DFT-PBEsol predicts that TiNbAlC (space group P-6m2) (+1% biaxial strain in the (0001) plane) has an electronic density of states near the Fermi level (within about 0.2 eV) of 0.361 states/eV per atom, a strain energy Es of 3.078 meV atom⁻¹ and a half-trace of the in-plane stress tensor (compression negative) of 3.402 GPa.
DFT-PBE gives LuBiTi2O6 (space group P4/mmm) an electronic density of states near the Fermi level (within about 0.2 eV) of 0.587 states/eV per atom.
rev-vdW-DF2 gives L10 CoNi (space group P4/mmm) an electronic density of states near the Fermi level (within about 0.2 eV) of 1.134 states/eV per atom, a Fermi velocity averaged over the Fermi surface of 3.284 10⁵ m/s, a spin polarization near the Fermi level of -73.62 % and a largest on-site spin moment of 1.646 μ_B. When CoNi (Fm-3m) is measured, the ordered moment is 1.8 μB (for Co, neutron diffraction).
LDA (VWN) gives Sn2PbSi (space group Pmm2) (-0.75% biaxial strain in the (001) plane) (remark: doubtful) an electronic density of states near the Fermi level (within about 0.2 eV) of 0.148 states/eV per atom.
rVV10 gives Ag3In (space group P-3m1) an electronic density of states near the Fermi level (within about 0.2 eV) of 0.291 states/eV per atom and a Fermi velocity averaged over the Fermi surface of 10.96 10⁵ m/s.
DFT-PBE gives TiNb2TaC4 (space group P2/m) an electronic density of states near the Fermi level (within about 0.2 eV) of 0.349 states/eV per atom.
DFT (r2SCAN) gives AgPb3 (space group I4/mmm) an electronic density of states near the Fermi level (within about 0.2 eV) of 0.399 states/eV per atom and a Fermi velocity averaged over the Fermi surface of 10.60 10⁵ m/s.
DFT-PBE predicts that NaTlIn2C2 (space group P-6m2) has an electronic density of states near the Fermi level (within about 0.2 eV) of 0.278 states/eV per atom.
DFT (LDA) gives TaVSe5 (space group I4mm) an electronic density of states near the Fermi level (within about 0.2 eV) of 0.645 states/eV per atom and a largest on-site spin moment of 0.000 μ_B.
DFT-PBEsol gives ordered Hf0.5Ti0.5NbN2 (space group Pmm2) (+1.5% biaxial strain in the (001) plane) an electronic density of states near the Fermi level (within about 0.2 eV) of 0.433 states/eV per atom, a strain energy Es of 8.114 meV atom⁻¹ and a half-trace of the in-plane stress tensor (compression negative) of 8.329 GPa.
LDA (VWN) gives NbW (space group R-3m) (at 12 GPa) an electronic density of states near the Fermi level (within about 0.2 eV) of 1.136 states/eV per atom.
DFT-PBE predicts that barium iron tantalate (space group P4/mmm) (-3% biaxial strain in the (001) plane, other dimensions held) (remark: not the ground state) has an electronic density of states near the Fermi level (within about 0.2 eV) of 0.222 states/eV per atom, a spin polarization near the Fermi level of -51.27 %, a largest on-site spin moment of 3.198 μ_B, a strain energy Es of 31.93 meV atom⁻¹ and a half-trace of the in-plane stress tensor (compression negative) of -12.82 GPa.
DFT-PBEsol gives Zr3V3C4 (space group P3m1) (remark: doubtful) an electronic density of states near the Fermi level (within about 0.2 eV) of 0.481 states/eV per atom.
DFT-PBE gives ordered W0.875Mo0.125 (space group C2/m) (+1.5% biaxial strain in the (001) plane, other dimensions held) an electronic density of states near the Fermi level (within about 0.2 eV) of 0.501 states/eV per atom, a strain energy Es of 14.49 meV atom⁻¹ and a half-trace of the in-plane stress tensor (compression negative) of 9.599 GPa.
revPBE predicts that ordered Mg0.5Cd0.5Te (space group P4/mmm) (-1% uniaxial strain along [001]) has an electronic density of states near the Fermi level (within about 0.2 eV) of 0.219 states/eV per atom and a Fermi velocity averaged over the Fermi surface of 4.404 10⁵ m/s.
DFT-PBE predicts that IrCo (space group R-3m) (-2.25% biaxial strain in the (0001) plane, other dimensions held) (remark: not the ground state) has an electronic density of states near the Fermi level (within about 0.2 eV) of 1.395 states/eV per atom, a Fermi velocity averaged over the Fermi surface of 3.890 10⁵ m/s, a spin polarization near the Fermi level of -5.45 %, a largest on-site spin moment of 1.412 μ_B, a strain energy Es of 30.64 meV atom⁻¹ and a half-trace of the in-plane stress tensor (compression negative) of -17.87 GPa.
PBEsol+U predicts that monoclinic TiO (space group C2/m) (-1% biaxial strain in the (001) plane) (remark: doubtful: the average over energy may be far from the value at the Fermi level itself, and can even change the other way) has an electronic density of states near the Fermi level (within about 0.2 eV) of 0.284 states/eV per atom.
DFT (LDA) gives TiSi (space group Cmmm) (-1.6% uniaxial strain along [001]) an electronic density of states near the Fermi level (within about 0.2 eV) of 0.561 states/eV per atom and an applied uniaxial stress (σ > 0 for tension) of -3.005 GPa.
DFT-PBE gives In3BSb4 (space group Pm) an electronic density of states near the Fermi level (within about 0.2 eV) of 0.108 states/eV per atom.
DFT-PBEsol gives ordered Hf0.5Ti0.5B (space group P21/m) (+1% biaxial strain in the (001) plane, other dimensions held) an electronic density of states near the Fermi level (within about 0.2 eV) of 0.523 states/eV per atom.
optB86b-vdW gives Th2BiN2 (space group I4/mmm) (at 4 GPa) an electronic density of states near the Fermi level (within about 0.2 eV) of 0.198 states/eV per atom.
DFT-PBEsol gives CuCo3 (space group P4/mmm) an electronic density of states near the Fermi level (within about 0.2 eV) of 1.111 states/eV per atom, a Fermi velocity averaged over the Fermi surface of 2.827 10⁵ m/s, a spin polarization near the Fermi level of -71.46 %, an arithmetic mean of the Voigt and Reuss shear moduli of 90.45 GPa, a Hill-averaged Young's modulus of 238.2 GPa and a single-crystal elastic constant C11 of 366.8 GPa.
DFT-PBE gives an atomically thin sheet of HfTaSe4 (+1% biaxial strain in its plane) an electronic density of states near the Fermi level (within about 0.2 eV) of 0.378 states/eV per atom, a strain energy Es of 1.748 meV atom⁻¹ and a mean normal membrane stress (tension positive) of 0.871 N/m.
DFT-PBE gives α-moly disilicide (at 4 GPa) an electronic density of states near the Fermi level (within about 0.2 eV) of 0.083 states/eV per atom.
DFT (r2SCAN) predicts that Pt6GaPb (space group P4/mmm) (+1.5% biaxial strain in the (100) plane) has an electronic density of states near the Fermi level (within about 0.2 eV) of 0.494 states/eV per atom, a strain energy Es of 4.250 meV atom⁻¹ and a half-trace of the in-plane stress tensor (compression negative) of 2.593 GPa.
BLYP predicts that NiAs-type chromium(II) telluride has an electronic density of states near the Fermi level (within about 0.2 eV) of 0.737 states/eV per atom, a spin polarization near the Fermi level of 36.01 % and a largest on-site spin moment of 3.208 μ_B. In experiments on CrTe (P63/mmc), the ordered moment is 2.45 μB (NiAs type, for Cr).
RPBE predicts that Pd (space group Fm-3m) (+1% uniaxial strain along [111], other dimensions held) has an electronic density of states near the Fermi level (within about 0.2 eV) of 2.322 states/eV per atom, a Fermi velocity averaged over the Fermi surface of 2.566 10⁵ m/s, a strain energy Es of 1.136 meV atom⁻¹ and an applied uniaxial stress (σ > 0 for tension) of 2.068 GPa.
DFT (r2SCAN) gives Ta2NbC3 (space group I4/mmm) an electronic density of states near the Fermi level (within about 0.2 eV) of 0.272 states/eV per atom.
optB88-vdW gives Li2ScTaS4 (space group P2/m) an electronic density of states near the Fermi level (within about 0.2 eV) of 0.346 states/eV per atom.
r2SCAN+rVV10 gives NiAs-type CrSb (space group P63/mmc) an electronic density of states near the Fermi level (within about 0.2 eV) of 0.409 states/eV per atom, a spin polarization near the Fermi level of 35.99 % and a largest on-site spin moment of 3.080 μ_B. In the lab, it shows an ordered moment of 2.7 μB (B8_1 (NiAs type), for Cr, given as 2S, below Neel point, neutron diffraction).
PBE+D3(BJ) gives MoReS2Se2 (space group Cm) (+1% biaxial strain in the (100) plane) an electronic density of states near the Fermi level (within about 0.2 eV) of 0.442 states/eV per atom, a strain energy Es of 1.891 meV atom⁻¹ and a half-trace of the in-plane stress tensor (compression negative) of 1.743 GPa.
r2SCAN+SOC predicts that diamond cubic elemental tin (-1.5% biaxial strain in the (001) plane) has an electronic density of states near the Fermi level (within about 0.2 eV) of 0.037 states/eV per atom.